DFT results

With GGA-PBEsol, we obtain for the tantalum beryllium boride TaBeB [P6₃/mmc, No. 194] a square-wire resistivity ρ (w = 8 nm, T = 300 K) of 48.9 uOhm cm.